DFT results

K/Nb co-doped perovskite CaTiO<sub>3</sub> (4 K_Ca + 4 Nb_Ti per 8 f.u.), single quasirandom configuration, fully relaxed at zero pressure; HSE06 on r2SCAN+rVV10 geometries (remark: not checked against measurements; the perovskite cell's tilts and polarity may come from its cation order); formation energy relative to 0.5 perovskite CaTiO<sub>3</sub> + 0.5 perovskite KNbO<sub>3</sub>: 172.9 meV per formula unit